When an O atom (bonded to 3 In at 2.03 to 2.08 Å) in amorphous In-Ga-Zn oxide (In:Ga:Zn = 2:1:3) (defect-free, quenched sample 4) is calculated with LAK on r2SCAN geometries (remark: such values missed their lab check; a learned potential made the glass), the ¹⁷O quadrupole coupling constant (C_Q) is 4.24 MHz.
We ran RPBE ΔSCF on r2SCAN+rVV10 geometries on a C atom (in C2H6N; bonded to 3 H and N; one of 2 alike) of reacted ZrCp(NMe2)3 (split into C9H17N2Zr (on Si and Ti) and C2H6N (on Ti)) on clean C54-TiSi2(001) (adsorbed at an areal density of 0.64/nm²) (remark: its lab check passed, but had no case like this; the thin slab distorts; the surface is metastable, as it has a lower form; other products may be lower) and found that its C 1s BE (vs. E_F, one-point calibration to experiment) is 285.35 eV.
We ran DFT (r2SCAN) on B_i diffusion in purple gold (Fm-3m, #225) (B on the Au site with that atom kicked out in the ground state, at the highest saddle point for 3D diffusion, where B has 6 Al and 2 Au neighbors) (remark: rough, from a coarse k-mesh) and found that its defect relaxation volume is 2.3 Å³.
When the reaction Ni(Me-amd)2* + O* → Ni(CH3NC(CH3)NCH2)(Me-amd)* + OH* on Ni(111) (Me-amd: N,N'-dimethylacetamidinate) is calculated with harmonic transition-state theory on RPBE//rev-vdW-DF2 (remark: the barrier may be too low, as DFT didn't follow the whole path), the lg(k_f/s⁻¹) at 200 °C, site-normalised, unit coverages is 1.5, the lg(k_f/s⁻¹) at 300 °C, site-normalised, unit coverages is 3.6, the lg(k_f/s⁻¹) at 400 °C, site-normalised, unit coverages is 5.0 and the 300 °C reverse rate constant per site at unit coverages, log10(k/s⁻¹) is 4.2.
When the Sc–Sc complex (Sc_Al–Sc_Al) in aluminum nitride (charge 0, atom: Sc with 5 N at 2.04 to 2.88 Å, part of the defect) is calculated with r2SCAN ΔSCF (remark: such values missed their lab check, which had only other elements), the Sc 2p core-level binding energy shift relative to substitutional Sc on the Al site in charge state 0 is -0.07 eV, the initial-state term of ΔE_B(Sc 2p) (reference: Sc on the Al site, defect charge 0) is -0.05 eV and the final-state screening term in ΔE_B(Sc 2p) relative to Sc_Al(q = 0) is -0.02 eV.
We ran rev-vdW-DF2 on Co(Me-amd)2 adsorbed on Co/Si-terminated CoSi(100) precovered with 20.5 Co per nm² (1.56 nm² cell, Me-amd: N,N'-dimethylacetamidinate) and found that its shortest Co(adsorbate)–Co(surface) bond length is 2.32 Å, its smallest bond length between N of the adsorbate and Co of the surface is 1.94 Å, its longest C-N bond length in the adsorbate is 1.48 Å, its longest C-C bond length in the adsorbate is 1.51 Å and its longest Co-N bond length in the adsorbate is 2.04 Å.
We ran transition-state theory on r2SCAN+rVV10 on the reaction Te(C2H5)2(g) → TeC2H5* + C2H5* (dissociative adsorption; TeC2H5 goes to the In atom and C2H5 to the P atom) at two bonded surface atoms (bare In and bare P) on clean InP(110) (1.47 nm² cell) (remark: this method missed its lab check on barriers) and found that its base-10 log of the elementary-step rate constant, in s⁻¹, from the adsorbed initial state at 400 °C is -0.1, its base-10 log of the elementary-step rate constant, in s⁻¹, from the adsorbed initial state at 550 °C is 2.5 and its base-10 log of the elementary-step rate constant, in s⁻¹, from the adsorbed initial state at 700 °C is 4.3.
When a Hf atom (bonded to 6 O at 2.08 to 2.19 Å; 2.2 Å from the defect's centre; 3.5 Å into the orthorhombic Hf0.5Zr0.5O2 from the interface) at an O vacancy (charge +1; spin moment 1 μB; 4.5 Å into the orthorhombic Hf0.5Zr0.5O2 from the interface) in a stack of amorphous SiO2 with an orthorhombic Hf0.5Zr0.5O2(100) overlayer is calculated with PBEsol ΔSCF on HSE06 geometries (remark: atoms' shifts narrowly missed their lab check; one small model of the interface; the alloy is an ordered stand-in; the frozen core made Hf's shifts 21% too large in test molecules), the Hf 4f binding-energy shift excluding final-state screening, vs. the same atom with no defect is 0.25 eV.
When a surface O atom (bonded to Zr, and to Zr of the adsorbate; 0.6 Å above the adsorbate-free surface's top heavy atom) beside the adsorbed product of the step (O)2Zr(NEtMe)2* + H2O → (O)2Zr(NEtMe)(OH)* + HNEtMe (earlier: Zr(NEtMe)4 binds at O-H and loses NEtMe as HNEtMe, then the grafted group loses NEtMe as HNEtMe to another O-H) on hydroxyl-covered monoclinic ZrO2(-111) with a bridging OH density of 4.5 × 10¹⁴ cm⁻² (adsorbed at an areal density of 0.75/nm²) is calculated with r2SCAN ΔSCF on r2SCAN+rVV10 geometries (remark: its lab check passed, but had no case like this; the product may have lower forms), the E_B(O 1s) (adsorbate-free surface E_vac = 0, calibrated to one experimental line) is 533.77 eV, the O 1s chemical shift referenced to the substrate's own O 1s line is -0.89 eV, the O 1s XPS shift due to initial-state effects, measured from the substrate's own peak is -0.93 eV and the final-state contribution to the O 1s core-level shift relative to the substrate peak is 0.04 eV.
When a Fe atom occupying a Hf lattice site in zircon-type hafnium orthosilicate (spin-7/2 center with charge +1 and roughly C1 symmetry) is calculated with DD-PBE0 on HSE06 geometries, the total iron spin population is 4.36 electrons, the total hafnium spin population is -0.01 electrons, the total oxygen spin population is 2.65 electrons and the total silicon spin population is 0.01 electrons.
We ran hybrid DFT (HSE06) on an undercoordinated Si atom with three O neighbours near the interface in model 3 of SiO2 on Si(001) (3.6 Å into the amorphous SiO2 from interface 2, total charge 0, reaction: Si-H + NH3 → Si-NH2 + H2) (remark: one path at one site in one model; an end point may not be fully relaxed; the reactants have a lower arrangement; not checked against measurements) and found that its energy barrier from the initial state to the transition state is 1.41 eV.
We ran DFT (r2SCAN) on brittle cleavage parallel to the (111) crystallographic plane of beryllium selenide (F-43m, #216) (cleavage between adjacent Be and Se planes spaced 2.24 Å apart) (remark: on a k-mesh that may miss the band edges) and found that its calculated band gap at a rigid opening of 1.05 Å is 1.37 eV, its calculated band gap at a rigid opening of 1.4 Å is 0.69 eV, its calculated band gap at a rigid opening of 1.9 Å is 0.00 eV, its calculated band gap at a rigid opening of 2.6 Å is 0.00 eV and its calculated band gap at a rigid opening of 3.6 Å is 0.00 eV.
We ran DFT (r2SCAN) on an In atom (bonded to 4 O; to 5 O without the defect; 2.77 Å from the defect) at an O vacancy (charge +2; the missing O was bonded to 3 In; nearest metals In at 2.3 Å, In at 2.5 Å, In at 2.8 Å, In at 3.2 Å and In at 3.2 Å) in amorphous In-Zn mixed oxide with a molar In-to-Zn ratio of 5:1 (remark: such values missed their lab check, which had only other elements; a learned potential made the glass) and found that its C_Q (e²qQ/h) of ¹¹⁵In is 311 MHz and its quadrupolar asymmetry parameter η_Q is 0.27.
We ran transition-state theory on PBEsol on a single indium adatom at a close-packed step of Rh(100) (remark: the same calculation in r2SCAN+rVV10 missed its lab check on barriers) and found that its hopping rate per path for step descent at 25 °C is 0.091 s⁻¹, its hopping rate per path for step descent at 100 °C is 49 s⁻¹, its hopping rate per path for step descent at 250 °C is 63000 s⁻¹ and its hopping rate per path for step descent at 400 °C is 3.3e+06 s⁻¹.
When 2 H added to a Ga vacancy near the interface of a-Al2O3 deposited on a-InGaZnO4 (2.2 Å into the a-InGaZnO4 from interface 1) is calculated with DFT (r2SCAN) (remark: one site in one model; one charge is only metastable; the glass itself may hold the carrier; includes a wider rearrangement of the stack; the same calculation in HSE06 missed its lab check), the E_t − E_v (+2/+1), a-InGaZnO4 is -0.32 eV.
We ran hybrid DFT (HSE06) on Ru at an interstitial site in cubic lanthana (using elemental reference phases for the atomic chemical potentials) (remark: a lower state may be missing; a hybrid suits this metal reservoir poorly; not checked against measurements) and found that its formation energy with the Fermi level at midgap is 1.90 eV, its most stable charge state with the Fermi level at midgap is 2 e, its defect formation energy of the +4 charge state for E_F at the valence band edge is -5.98 eV, its defect formation energy of the +3 charge state for E_F at the valence band edge is -4.86 eV, its defect formation energy of the +2 charge state for E_F at the valence band edge is -3.04 eV and its defect formation energy of the +1 charge state for E_F at the valence band edge is 0.27 eV.
We ran DD-RSH-CAM on a Re atom occupying a Hf lattice site in CdI2-type hafnium disulphide and found that its photoluminescence linewidth at 300 K for recombination of a valence-band hole with the defect in charge state -1 is 0.34 eV.
When an adsorbed Ta monomer on compressively strained Ir(111) (3%, biaxial) is calculated with r2SCAN+rVV10 (remark: not checked against measurements), the minimum activation energy for surface diffusion by hopping is 0.485 eV.
We ran harmonic transition-state theory on r2SCAN+rVV10//rev-vdW-DF2 on the Al(CH3)2Cl* + NiCl2* → Al(CH3)2Cl2* + NiCl* step on the (110) surface of NiAl with mixed Al/Ni termination (remark: the same calculation in rev-vdW-DF2 missed its lab check on barriers; further bonds break past the saddle) and found that its lg(k_f/s⁻¹) at 200 °C, site-normalised, unit coverages is 8.6, its lg(k_f/s⁻¹) at 300 °C, site-normalised, unit coverages is 9.2, its lg(k_f/s⁻¹) at 400 °C, site-normalised, unit coverages is 9.7 and its 300 °C reverse rate constant per site at unit coverages, log10(k/s⁻¹) is 11.8.
We ran DFT (r2SCAN) on the Ga–H complex (Ga_Sb–H_i) in gallium antimonide (charge -1, Cs but nearly C3v symmetry, atom: the defect's H, with 2 Ga as neighbours) and found that its Einstein wavenumber ν̃_E in the stiffest direction with the remaining atoms held fixed is 1976 cm^-1, its ν̃_E (intermediate-stiffness axis, all other atoms fixed) is 276 cm^-1 and its Einstein wavenumber along the softest principal axis (all other atoms fixed) is 268 cm^-1.
When a Re atom occupying a Hf lattice site in HZO (Cmmm, #65) is calculated with DD-RSH-CAM (remark: spin-orbit coupling matters here, and is left out; less sure for a partly filled d or f shell; the carriers may be the host's own; a charge may not be stable), the (2-/3-) defect level above the top of the valence band is 6.21 eV and the (2-/3-) defect level below the bottom of the conduction band is 0.31 eV.
When Hf_i in amorphous Zr41Si11N48 (geometry-optimized from the largest cavities, site average) is calculated with DFT (r2SCAN) (remark: a learned potential made the glass), the atoms-in-molecules (AIM) charge on Hf at the saddle of the easiest diffusion jump is 1.87 e, the Hf Bader volume in the transition state for the lowest-barrier migration hop is 14.8 Å³, the atomic magnetic moment of Hf at the saddle of the minimum-barrier hop is 0 μ_B and the nearest-neighbour distance of Hf at the saddle point of the lowest-barrier hop is 2.08 Å.
When a bilayer of PtSSe (S-Pt-Se from the bottom) on SnS2 in AbC CbA stacking (sites lettered from the bottom, anions in capitals, strained to a common lattice) is calculated with HSE06-D3(BJ) on r2SCAN+rVV10 geometries (remark: not checked against measurements; sensitive to the layer spacing, which this method didn't relax), the stacking energy with respect to AbC AcB is 127.35 meV per unit cell.
When the Mg–H complex (Mg_Al–H_i) in rhombohedral perovskite LAO (charge -2, C1 symmetry, local vibrational mode: the 3rd highest of 3) is calculated with PBEsol at r2SCAN's lattice (remark: may depend on the cell's size and k-points), the ν_harm is 1089 cm^-1.